DFT results

We ran DFT (LDA) on trigonal InGaAlN3 (P3m1, trigonal) and found that its conduction-band effective mass is 0.16 m_e.
We ran DFT-PBE on monoclinic SnGe3Si2N8 (Pm, monoclinic) (+0.75% uniaxial strain along [100]) and found that its conduction-band effective mass is 0.29 m_e.
We ran PBE+D3(BJ) on tetragonal CdZrO2Br2 (P4mm, tetragonal) and found that its conduction-band effective mass is 0.41 m_e.
We ran GLLB-SC on monoclinic SnGe3SSe3 (Pm, monoclinic) and found that its conduction-band effective mass is 0.40 m_e.